Relaxed structures from a DFT study of the aqueous cleavage of the Sc-O bond of Sc(OH)2(H2O)-OSi(OH)3 (a cluster model of a silicate of Sc) by HF; 3 further explicit waters

They can include metastable forms and fragments. Learned potentials proposed many of the starting structures.

The reactants' complex (1 F, 14 H, 10 O, 1 Sc and 1 Si atoms, singlet), relaxed in B3LYP-D4 in a continuum of water:
27
pbc="F F F"
O 1.74 -0.79 2.91
Si 1.339 0.01 1.534
O -0.006 0.924 1.886
O 2.575 1.002 1.114
O 1.003 -1.063 0.386
Sc -0.096 -1.297 -1.216
O 0.114 -2.89 -2.303
O 1.264 -0.052 -2.356
O -1.825 -2.118 -0.153
F 1.994 2.047 -1.197
O -1.496 0.345 -1.522
O -0.395 2.46 -0.371
O -2.354 -0.53 1.891
H 1.947 -0.272 3.702
H -0.232 1.593 1.195
H 2.457 1.448 0.228
H 0.915 -3.415 -2.44
H 1.092 0.124 -3.294
H -1.782 -3.049 0.113
H -2.077 -1.589 0.663
H 1.583 0.821 -1.936
H -2.414 0.233 -1.227
H -1.173 1.211 -1.132
H -0.718 3.369 -0.46
H 0.539 2.439 -0.738
H -2.47 -0.96 2.753
H -1.524 -0.001 1.972

The products' complex (1 F, 14 H, 10 O, 1 Sc and 1 Si atoms, singlet), relaxed in B3LYP-D4 in a continuum of water:
27
pbc="F F F"
O 3.752 0.653 0.749
Si 2.211 0.1 0.807
O 2.013 -0.325 2.375
O 2.035 -1.16 -0.209
O 1.18 1.314 0.395
Sc -1.796 -0.568 -0.776
O -1.66 0.998 -2.298
O -0.174 -1.391 -1.587
O -1.383 0.73 0.725
F -3.579 -0.988 -1.361
O -0.656 -0.782 2.778
O 0.725 2.147 -2.187
O -1.783 -2.173 0.753
H 4.183 0.712 -0.116
H 1.086 -0.529 2.649
H 1.187 -1.244 -0.753
H 1.007 1.863 -1.284
H 0.023 -1.249 -2.525
H 0.197 1.154 0.55
H -1.912 1.533 0.843
H -1.089 -0.655 3.636
H -2.351 1.677 -2.348
H -1.009 -0.072 2.169
H 1.345 1.715 -2.795
H -0.777 1.477 -2.313
H -1.416 -3.041 0.522
H -1.358 -1.896 1.605

An intermediate (1 F, 14 H, 10 O, 1 Sc and 1 Si atoms, singlet), relaxed in B3LYP-D4 in a continuum of water:
27
pbc="F F F"
O -1.662 0.447 3.499
Si -1.019 -0.208 2.126
O -2.338 -0.867 1.353
O 0.012 -1.388 2.616
O -0.353 0.843 1.134
Sc 0.751 1.286 -0.473
O -1.131 1.566 -1.736
O 0.493 -0.807 -1.312
O 2.508 0.671 0.321
F 0.859 3.22 -0.315
O -2.241 -0.873 -1.36
O 1.959 -1.845 0.79
O 1.817 1.559 -2.476
H -1.044 0.76 4.177
H -2.835 -1.559 1.815
H 0.743 -1.629 1.992
H -1.715 0.769 -1.688
H 0.918 -1.45 -0.703
H -2.935 -1.376 -1.81
H 3.337 0.859 -0.139
H 2.709 -2.45 0.89
H -2.413 -0.946 -0.388
H -0.452 -1.069 -1.398
H -1.683 2.321 -1.48
H 2.336 -0.918 0.663
H 1.536 2.3 -3.036
H 1.844 0.785 -3.062

An intermediate (1 F, 14 H, 10 O, 1 Sc and 1 Si atoms, singlet), relaxed in B3LYP-D4 in a continuum of water:
27
pbc="F F F"
O 2.272 0.858 2.513
Si 0.949 1.174 1.597
O 1.143 2.546 0.762
O -0.274 1.16 2.671
O 0.668 -0.01 0.455
Sc -0.137 0.177 -1.697
O 1.978 -0.575 -2.154
O -0.492 -2.053 -1.465
O 0.545 2.093 -1.681
F -0.533 0.002 -3.581
O -2.388 -0.11 1.599
O -0.681 -2.176 1.246
O -1.941 0.531 -0.885
H 3.143 1.027 2.125
H 0.922 2.47 -0.239
H -1.134 0.77 2.36
H 2.421 -0.201 -2.932
H -0.601 -2.332 -0.525
H -3.315 -0.003 1.859
H 1.285 2.321 -2.262
H -1.438 -1.614 1.543
H -0.479 -2.795 1.964
H 0.179 -2.641 -1.843
H 2.617 -0.498 -1.428
H 0.335 -0.873 0.824
H -2.728 0.594 -1.445
H -2.318 0.156 0.622

The products' complex (1 F, 14 H, 10 O, 1 Sc and 1 Si atoms, singlet), relaxed in B3LYP-D4 in a continuum of water:
27
pbc="F F F"
O 2.196 1.672 -0.45
Si 0.992 2.757 -0.087
O 1.722 4.208 0.113
O 0.348 2.249 1.315
O -0.087 2.841 -1.3
Sc -1.059 -1.003 -0.547
O -0.995 0.496 -1.894
O -0.515 -2.509 -2.151
O -1.24 0.188 1.107
F -2.898 -1.584 -0.745
O -0.07 -1.305 3.009
O 1.184 -0.876 -0.362
O -0.668 -2.772 0.829
H 1.617 0.012 -0.408
H 1.175 5.002 0.204
H -0.284 1.459 1.265
H 2.693 1.808 -1.272
H 0.414 -2.777 -2.238
H -0.483 1.943 -1.581
H -2.135 0.458 1.359
H -0.634 -1.403 3.791
H -0.888 0.301 -2.836
H -0.532 -0.639 2.428
H 1.584 -1.33 0.395
H -1.035 -3.324 -2.229
H -0.006 -3.427 0.56
H -0.394 -2.443 1.726

The reactants' complex (1 F, 14 H, 10 O, 1 Sc and 1 Si atoms, singlet), relaxed in B3LYP-D4 in a continuum of water:
27
pbc="F F F"
O 2.513 -0.481 -1.576
Si 1.354 -1.577 -1.21
O 1.707 -2.368 0.212
O 1.443 -2.764 -2.354
O -0.097 -0.935 -1.035
Sc -1.217 0.544 -0.324
O -2.272 2.198 0.79
O 0.393 1.182 1.133
O -0.182 2.086 -1.504
F 2.172 1.891 -0.617
O -2.798 0.407 -1.464
O 0.548 -1.276 2.41
O -1.851 -0.781 1.328
H 2.417 0.444 -1.202
H 2.576 -2.788 0.297
H 1.421 -2.494 -3.284
H -3.242 2.22 0.825
H 1.209 1.455 0.629
H 0.805 2.099 -1.277
H -0.255 2.018 -2.468
H 0.643 0.437 1.721
H 1.034 -1.775 1.708
H -3.582 0.972 -1.49
H -1.963 2.461 1.672
H 0.802 -1.663 3.261
H -1.068 -1.072 1.868
H -2.51 -0.442 1.954
